DFT results

According to r2SCAN+rVV10, the ligand transfer F* + In(CH3)3 → CH3* + InF(CH3)2, which hands CH3 to a top Al atom (originally bonded to 4 F and 2 O) on amorphous AlOF (1.39 nm² cell) (remark: one site of one small amorphous model; the starting site has a lower form) has a zero-point energy correction to the pre-reaction adsorption energy of 0.02 eV and a zero-point contribution to the reaction energy with reactants and products both at infinite separation of 0.03 eV.